First-principles data

Calculations on dissociation of adsorbed NO into adsorbed N and O on Si-terminated HfSi(210), lattice axes ordered b < c < a with optB88-vdW//rev-vdW-DF2 (remark: not checked against measurements) yield a reaction energy (each species adsorbed separately) of -3.19 eV.